Calculated properties

crystal & space group & case & theory & result \\
\hline
AgIn3IrPdY3 & P3 & substitutional Mg impurity at the In site, 1 out of 9 & LDA & density of states N(E) averaged over approximately E_F ± 0.4 eV 0.570 states/eV per atom \\
CdGeS4Tl2 & I-42m & - & r2SCAN & E_form -0.57 eV atom⁻¹ \\
LiRhF6 & R-3 & - & vdW-DF & density of states N(E) averaged over approximately E_F ± 0.4 eV 0.516 states/eV per atom; spin polarization near E_F -81.61 %; largest atomic spin magnetic moment 1.090 μB \\
Cd2SeTe2Zn (010) surface & Cmc21 & thickness t = 7.6 Å & PBEsol & electron affinity χ 3.94 eV \\
La2Ir3CuAl4 & C222 & - & OFR2 & density of states N(E) averaged over approximately E_F ± 0.4 eV 0.679 states/eV per atom \\
Ag5Se & P-62m & (10-10) surface, 4.4 Å film & LDA & density of states N(E) averaged over approximately E_F ± 0.2 eV 0.393 states/eV per atom \\
Al4Zr2C5 & R-3m & La substituting for Zr, 1 in 8 & r2SCAN+SOC & density of states N(E) averaged over approximately E_F ± 0.4 eV 0.186 states/eV per atom \\
V4Mo2MnFe & Pmm2 & - & PBEsol & polycrystalline transverse sound velocity 3.529 km s⁻¹; θ_D^el 503.7 K \\